Formula & Case & Theory & Remark & 0 K thermochemical threshold energy [eV] \\
\hline
the gas-phase dissociative electron attachment e⁻ + CoCl(tmeda) → Co(tmeda) + Cl⁻ & tmeda: tetramethylethylenediamine & ωB97M-V//ωB97X-D3(BJ) & not checked against measurements; a ground state's spin is unsure & 1.63 \\
gas-phase dissociative ionization e⁻ + SiPhF3 → SiPhF2 + F⁺ + 2 e⁻ & - & B2GP-PLYP-D3(BJ)//ωB97X-D3(BJ) & not checked against measurements & 24.31 \\
dissociative ionization of gaseous MgClBr into MgBr + Cl⁺ + 2 e⁻ by electron impact & - & r²SCAN-D4//ωB97X-D3(BJ) & not checked against measurements & 17.69 \\
gas-phase dissociative ionization e⁻ + BMeCl2 → BMeCl + Cl⁺ + 2 e⁻ & - & PBE0-D3(BJ)//ωB97X-D3(BJ) & not checked against measurements & 18.11 \\
gas-phase electron-impact dissociative ionization BO + e⁻ → O⁺ + B + 2e⁻ & - & B2GP-PLYP-D3(BJ)//ωB97X-D3(BJ) & not checked against measurements & 21.96 \\
dissociative ionization of gaseous TiCl$_{4}$(OH$_{2}$) to TiCl$_{4}$⁺ + H$_{2}$O + 2e⁻ by electron impact & - & B2GP-PLYP-D3(BJ)//ωB97X-D3(BJ) & not checked against measurements & 11.57 \\
electron-attachment-induced fragmentation of vapor-phase SnHI$_{2}$ into SnHI⁻ and neutral I & - & ωB97M-V//ωB97X-D3(BJ) & not checked against measurements & -0.31 \\
gas-phase DEA reaction e⁻ + AsI → As⁻ + I & - & ωB97M-V//ωB97X-D3(BJ) & not checked against measurements & 1.20 \\
gas-phase dissociative electron attachment e⁻ + ZnCl(OMe) → Zn(OMe) + Cl⁻ & - & PBE0-D3(BJ)//ωB97X-D3(BJ) & not checked against measurements & 0.87 \\
Sb(OH)⁻ + OH channel of dissociative attachment to Sb(OH)$_{2}$ in the gas phase & - & ωB97M-V//ωB97X-D3(BJ) & not checked against measurements & 2.31 \\
the gas-phase ion-pair formation e⁻ + 1,3-C4F6 → C2F3⁺ + C2F3⁻ + e⁻ & parent molecule: hexafluoro-1,3-butadiene & r²SCAN-D4//ωB97X-D3(BJ) & not checked against measurements; a ground state's spin is unsure & 12.76 \\
gas-phase dissociative ionization e⁻ + AlH2(nPr) → AlH2⁺ + nPr + 2 e⁻ & - & r²SCAN-D4//ωB97X-D3(BJ) & not checked against measurements & 10.25 \\
gas-phase dissociative electron attachment e⁻ + Ni(CO)2(NCMe) → Ni(CO)(NCMe)⁻ + CO & NCMe: acetonitrile & r²SCAN-D4//ωB97X-D3(BJ) & not checked against measurements; the double hybrid and the other functionals disagree & 1.08 \\
gas-phase formation of the bare Ga⁺ ion via e⁻ + Ga(SiH$_{3}$) → Ga⁺ + SiH$_{3}$ + 2e⁻ & - & r²SCAN-D4//ωB97X-D3(BJ) & not checked against measurements & 8.30 \\
electron attachment to an isolated TiCl$_{3}$(NCO) molecule with dissociation into neutral TiCl$_{3}$ and the NCO⁻ anion & - & ωB97M-V//ωB97X-D3(BJ) & not checked against measurements & 0.27 \\
dissociative ionization of gaseous GeCl$_{3}$(NC$_{4}$H$_{8}$) to GeCl$_{3}$⁺ + NC$_{4}$H$_{8}$ + 2e⁻ by electron impact & ligand: pyrrolidino & PBE0-D3(BJ)//ωB97X-D3(BJ) & not checked against measurements & 11.41 \\
gas-phase dissociative electron attachment e⁻ + allyl → CH2CHCH + H⁻ & parent molecule: allyl radical & r²SCAN-D4//ωB97X-D3(BJ) & not checked against measurements & 3.80 \\
electron attachment to an isolated HfF$_{3}$(NH$_{2}$) molecule with dissociation into neutral HfF$_{3}$ and the NH$_{2}$⁻ anion & - & r²SCAN-D4//ωB97X-D3(BJ) & not checked against measurements & 3.93 \\
gas-phase dissociative ionization e⁻ + BMe(OH2) → B(OH2) + CH3⁺ + 2 e⁻ & - & B2GP-PLYP-D3(BJ)//ωB97X-D3(BJ) & not checked against measurements & 13.63 \\
electron-attachment-induced fragmentation of vapor-phase GeClI$_{2}$ into GeClI⁻ and neutral I & - & r²SCAN-D4//ωB97X-D3(BJ) & not checked against measurements & -0.62 \\
the gas-phase dissociative ionization e⁻ + SeH(NEtMe) → SeH + NEtMe⁺ (rearranged) + 2 e⁻ & - & PBE0-D3(BJ)//ωB97X-D3(BJ) & not checked against measurements & 7.21 \\
the gas-phase ion-pair formation e⁻ + MoBr2 → MoBr⁺ + Br⁻ + e⁻ & - & r²SCAN-D4//ωB97X-D3(BJ) & not checked against measurements & 8.27 \\
the gas-phase dissociative electron attachment e⁻ + BMe2(OSiH3) → BMe2⁻ + SiH3O & - & r²SCAN-D4//ωB97X-D3(BJ) & not checked against measurements & 6.23 \\
polar dissociation of an isolated SCl$_{2}$ molecule to SCl⁺ and Cl⁻ by electron impact & - & r²SCAN-D4//ωB97X-D3(BJ) & not checked against measurements & 8.47 \\